monoclinic AuTeSe in P2/c, monoclinic, neutral Au vacancy (4-fold site), 24-atom supercell | HSE06 | DOS within ~0.4 eV of E_F 0.323 states/eV per atom
ZrOsAs in P31m | r²SCAN+SOC | DOS within ~0.4 eV of E_F 0.456 states/eV per atom
tetragonal Ru2Ni3CuAl6 in P4mm, tetragonal, neutral Ru vacancy (site 2 of 2), 48-atom supercell | r²SCAN+SOC | DOS within ~0.4 eV of E_F 0.374 states/eV per atom
monoclinic W3Si5C8 in Cm, monoclinic, Ga-on-Si substitution (site 5 of 5), on 1 of 10 sublattice sites | r²SCAN+SOC | DOS within ~0.4 eV of E_F 0.183 states/eV per atom
tetragonal CaRh2GaSi in I4mm, tetragonal, Sn-on-Ga substitution, on 1 of 5 sublattice sites | AM05 | DOS within ~0.4 eV of E_F 0.391 states/eV per atom
orthorhombic Zr2O in Pnnm, orthorhombic | r²SCAN | DOS within ~0.4 eV of E_F 0.449 states/eV per atom | Hill shear modulus 102.8 GPa | aggregate Young's modulus Y (VRH) 255.4 GPa | isotropic Poisson ratio (VRH) 0.242 | isotropic aggregate V_P 6.610 km/s | v_t (polycrystal) 3.856 km/s
tetragonal BaMg2AgIn in I4mm, tetragonal, Zn-on-Ag substitution, 11.1% Zn doping | r²SCAN+D3(BJ) | DOS within ~0.4 eV of E_F 0.639 states/eV per atom
tetragonal GdRu4Sn6 in I-42m, tetragonal | r²SCAN | DOS within ~0.4 eV of E_F 0.545 states/eV per atom | spin polarisation of the electronic states near the Fermi level -0.76 % | largest single-site spin moment (m_max) 6.819 μB
hexagonal Au4CuSn3 in P-6m2, hexagonal, Ni-on-Cu substitution, on 1 of 4 sublattice sites | HSE06 | DOS within ~0.4 eV of E_F 0.368 states/eV per atom
Au2Al in Fmmm | WC | DOS within ~0.4 eV of E_F 0.231 states/eV per atom
trigonal TaW3Se6Te2 in P3m1, trigonal, P-on-Se substitution (site 6 of 6), on 1 of 18 sublattice sites | MS0 | DOS within ~0.4 eV of E_F 0.331 states/eV per atom
trigonal WH in P-3m1, trigonal, Ta-on-W substitution, on 1 of 18 sublattice sites | HSE06 | DOS within ~0.4 eV of E_F 0.299 states/eV per atom
tetragonal HfPd9Bi2 in P4/mmm, tetragonal | BLYP | DOS within ~0.4 eV of E_F 0.478 states/eV per atom
Hf3TaN4 in Pmm2 | GGA-PBEsol | DOS within ~0.4 eV of E_F 0.310 states/eV per atom
In3Se4, neutral In vacancy (6-fold site) in a sheet, 28-atom supercell | r²SCAN | DOS within ~0.4 eV of E_F 0.073 states/eV per atom
β-MoB2, Zn-on-Mo substitution, on 1 of 8 sublattice sites | LDA | DOS within ~0.4 eV of E_F 0.243 states/eV per atom